Computed values

Task: estimate the r2SCAN molecular dynamics result for the recoil ejection of F from the surface of initially bare Mo(110), then modified (added F: 21.5 per nm²) (kick along the outward normal to the F atom, which has 1 F-Mo bond to the surface and is outermost, 0.84 nm² cell at 0 K, one trajectory after a recoil of 5.745 eV).
Answer: greatest force pulling the F back 4.37 eV/Å, rise of the F at the greatest force 0.44 Å, angle of its flight from the normal (as the F comes clear) 4 degrees, kinetic energy of its lateral motion (as the F comes clear) 0.00 eV, kinetic energy of the slab (as the F comes clear) 0.49 eV and largest displacement in the slab (as the F comes clear) 0.26 Å